Formula; Functional; Result
O2 on Os(0001) at -2.2% strain, with oxygen at 3/4 ML; the mean of r2SCAN and BEEF-vdW; "O2 dissociation barrier 0.91 eV; dissociative chemisorption energy ΔE_diss of O2 -1.88 eV; work function of the surface without the incoming O2 6.22 eV"
O2 on a monolayer of Rh on Ir(111), with oxygen at 3/8 ML, beside the pair; the mean of r2SCAN and BEEF-vdW; "O2 dissociation barrier 0.25 eV; dissociative chemisorption energy ΔE_diss of O2 -2.23 eV; work function of the surface without the incoming O2 6.11 eV"
O2 on a monolayer of Cu on Ir(111), with oxygen at 1/2 ML; PET-MAD (a learned potential); "O2 dissociation barrier 0.00 eV; dissociative chemisorption energy ΔE_diss of O2 -2.02 eV"
O2 on the Nb(110) surface strained by -2% with 1/4 monolayer of preadsorbed oxygen; HSE06; "O2 dissociation barrier 0.039 eV; dissociative chemisorption energy ΔE_diss of O2 -9.80 eV; work function of the surface without the incoming O2 4.54 eV"